Simulation summary

GGA-PBEsol predicts that hexagonal barium chloride has a lowest zone-center optical phonon frequency (negative if imaginary) of 42.07 cm^-1.

LDA predicts that B2 ScAl (-2.4% biaxial strain parallel to (001)) (remark: doubtful: differences from other cells or methods may come from unequal k-meshes, smearings or other settings) has a lowest zone-center optical phonon frequency (negative if imaginary) of 298.0 cm^-1.

MACE-MPA-0 (machine-learned potential) gives Cu₆S₄SeTe (space group P3m1) a lowest zone-center optical phonon frequency (negative if imaginary) of 26.09 cm^-1.

GGA-PBEsol predicts that PbCdS₂ (space group R3̄m) has a lowest zone-center optical phonon frequency (negative if imaginary) of 66.88 cm^-1.

SevenNet-0+D3(BJ) (machine-learned potential) gives RbLuSe₂ (space group R3̄m) (+3% uniaxial strain parallel to [0001]) a lowest zone-center optical phonon frequency (negative if imaginary) of 58.31 cm^-1.

r²SCAN predicts that ordered MgS₀.₅Se₀.₅ (space group P4/mmm) (-1.5% uniaxial strain parallel to [110]) has a lowest zone-center optical phonon frequency (negative if imaginary) of 103.8 cm^-1.

GGA-PBE gives Sc3SnGe (space group Pm-3m) a lowest zone-center optical phonon frequency (negative if imaginary) of 37.30 cm^-1.

CHGNet 0.3.0 (machine-learned potential) predicts that Mn₃SeO₆ (space group R3̄) has a lowest zone-center optical phonon frequency (negative if imaginary) of 94.17 cm^-1.

GGA-PBE gives ordered Sn₀.₂₅Si₀.₇₅ (space group P3m1) (at the lattice parameters of GeSi₃) a lowest zone-center optical phonon frequency (negative if imaginary) of 35.99 cm^-1.

PET-MAD-S 1.6 (machine-learned potential) predicts that ordered GeSe₀.₅Te₀.₅ (space group P4/mmm) (under 0.5 GPa pressure) has a lowest zone-center optical phonon frequency (negative if imaginary) of -127.6 cm^-1.

PBE+D3(BJ) predicts that palladium thiophosphate (space group P3̄m1) (-1% biaxial strain parallel to (0001)) has a lowest zone-center optical phonon frequency (negative if imaginary) of 78.89 cm^-1, an ε∞ (isotropic average) of 7.357 and a mean long-wavelength refractive index of 2.712.

GGA-PBEsol gives InGaAlN₃ (space group Cm) a lowest zone-center optical phonon frequency (negative if imaginary) of 135.0 cm^-1.

r²SCAN+D4 predicts that CuAu-ordered AlGaAs2 (space group P-4m2) has a lowest zone-center optical phonon frequency (negative if imaginary) of 100.3 cm^-1.

SevenNet-0+D3(BJ) (machine-learned potential) gives γ-gallium(II) selenide (space group R3m) (+2% biaxial strain parallel to (0001)) a lowest zone-center optical phonon frequency (negative if imaginary) of 42.65 cm^-1.

GGA-PBEsol predicts that BaTi₂SnO₆ (space group P4/mmm) (at the lattice parameters of PbTi₂SnO₆) has a lowest zone-center optical phonon frequency (negative if imaginary) of -149.9 cm^-1.

PET-OMat-S+D3(BJ) (machine-learned potential) predicts that ordered Hf₀.₅Ti₀.₅S₂ (space group P3̄m1) (-2% biaxial strain parallel to (0001)) has a lowest zone-center optical phonon frequency (negative if imaginary) of 36.66 cm^-1.